Calculated properties

La6PdCl11 in C2/m
functional: r2SCAN+rVV10
effective density of states at the valence band edge at room temperature: 1.4e+20 cm^-3
valence-band separation E$_{v1}$ − E$_{v2}$ within the VBM spin channel: 0.56 eV
energy separation between the spin-up and spin-down valence-band maxima: 0.48 eV

PuICl$_2$ in Cmcm
functional: r2SCAN+rVV10
effective density of states at the valence band edge at room temperature: 1.8e+20 cm^-3
valence-band separation E$_{v1}$ − E$_{v2}$ within the VBM spin channel: 0.00 eV
energy separation between the spin-up and spin-down valence-band maxima: 0.52 eV